Simulation summary

crystal  case  theory  remark  result
splitting of surface-bound Si2H6 into 2 surface-bound SiH3 fragments on molybdenum(110) with a pre-existing chlorine coverage of 5.3 atoms per nm²  1.12 nm² of surface per periodic cell  r2SCAN+rVV10//rev-vdW-DF2  the same calculation in rev-vdW-DF2 missed its lab check on clean surfaces' barriers; an adsorbate has partly split; it may split as it lands; the layer rearranges into a higher form than its reference, and a lower one may exist  reaction barrier measured from the adsorbed reactant 0.53 eV
the reaction RhCl(PF3)* → RhCl* + PF3* on Rh(111) precovered with 2.0 CN per nm²  1.01 nm² cell  rev-vdW-DF2  this method missed its lab check on clean surfaces' barriers; the barrier may be too high, as the path starts above the reactants' lowest state  reaction barrier measured from the adsorbed reactant 1.24 eV; ETS − E(separately adsorbed products) 1.65 eV; difference in gas-referenced transition-state energy between the covered and clean surfaces (covered − clean) 0.17 eV
CH3OH* → CH2OH* + H* on ethylbenzene-precovered Ru(0001) (1.3 molecules/nm²)  1.59 nm² cell, PhEt: ethylbenzene  RPBE//rev-vdW-DF2  -  reaction barrier measured from the adsorbed reactant 1.15 eV; ETS − E(separately adsorbed products) 1.01 eV
bond scission of adsorbed CH3CC(O)CCHCHC that gives CH2CC(O)CCHCHC* and H* on iridium (111)  -  r2SCAN+rVV10//rev-vdW-DF2  the same calculation in rev-vdW-DF2 missed its lab check  reaction barrier measured from the adsorbed reactant 0.40 eV
reaction SiN(C(CH3)(NCH3))(CH3)* → Me-amd* + Si* on Si-terminated NiSi2(111)  Me-amd: N,N'-dimethylacetamidinate  RPBE//rev-vdW-DF2  -  reaction barrier measured from the adsorbed reactant 0.68 eV